DFT results

HfTa4Ir5 (space group P4/mmm), (110) surface, 8.1 Å film / r2SCAN+SOC / average DOS within approximately ±0.2 eV of the Fermi level: 0.823 states/eV per atom
BaSnBi2, (001)-oriented film, slab thickness of about 9 Å, indexed in the ordered cell, Bi atoms nearest the surface replaced with As / rMS-RPBEl (remark: doubtful: the cells may differ in a second way, such as a distortion that only some of them made, so their differences needn't come from the stated change) / average DOS within approximately ±0.2 eV of the Fermi level: 0.568 states/eV per atom
LaZnSi(11-20) (space group P63/mmc), 8.3-Å-thick slab / HSE12s / average DOS within approximately ±0.2 eV of the Fermi level: 0.578 states/eV per atom
MgPtPd4(010) (space group Cmmm), 17.4-Å-thick slab / r2SCAN+SOC / average DOS within approximately ±0.2 eV of the Fermi level: 1.009 states/eV per atom
CaIrGaAl (space group R3m), (11-20) surface, 8.5 Å film / DFT (r2SCAN) / average DOS within approximately ±0.2 eV of the Fermi level: 0.677 states/eV per atom
Ti8In (space group I4/mmm) / SG4 / average DOS within approximately ±0.2 eV of the Fermi level: 1.244 states/eV per atom
Rh2Sn(001) (space group Pnma), 16.0-Å-thick slab / hybrid DFT (HSE06) / average DOS within approximately ±0.2 eV of the Fermi level: 0.569 states/eV per atom
Ag2CuSnSe4 (space group I-42m) / DFT (r2SCAN) / average DOS within approximately ±0.2 eV of the Fermi level: 0.552 states/eV per atom
Mg3Y3RhPd2(10-10) (space group P-62m), 12.6-Å-thick slab / r2SCAN+D3(BJ)-ATM / average DOS within approximately ±0.2 eV of the Fermi level: 0.688 states/eV per atom
ZrCoBC (space group P4/nmm) / optB86b-vdW / average DOS within approximately ±0.2 eV of the Fermi level: 0.311 states/eV per atom
NbMnFeAl (space group F-43m), (110) surface, 10.4 Å film / DFT (LDA) / average DOS within approximately ±0.2 eV of the Fermi level: 1.010 states/eV per atom / near-EF spin polarization: -33.63 % / highest spin magnetic moment among all atomic sites: 2.385 μ_B
TaFeTe2 (space group P3m1), sheet, 1 layer / optB86b-vdW / average DOS within approximately ±0.2 eV of the Fermi level: 0.534 states/eV per atom / near-EF spin polarization: -46.45 % / highest spin magnetic moment among all atomic sites: 0.897 μ_B
PdAu3Sn6(001) (space group P21/c), 19.2-Å-thick slab / DFT (PBEsol) (remark: doubtful) / average DOS within approximately ±0.2 eV of the Fermi level: 0.387 states/eV per atom
B2 RhGa(110), 4.2-Å-thick slab / GAM / average DOS within approximately ±0.2 eV of the Fermi level: 0.670 states/eV per atom
Sr3BiS4(100) (space group I4/mmm), 9.0-Å-thick slab / r2SCAN+SOC / average DOS within approximately ±0.2 eV of the Fermi level: 0.098 states/eV per atom
SrCuCrAs2 (space group I-4m2), (100) surface, 6.0 Å film / DFT (r2SCAN) / average DOS within approximately ±0.2 eV of the Fermi level: 0.374 states/eV per atom / near-EF spin polarization: 89.55 % / highest spin magnetic moment among all atomic sites: 3.326 μ_B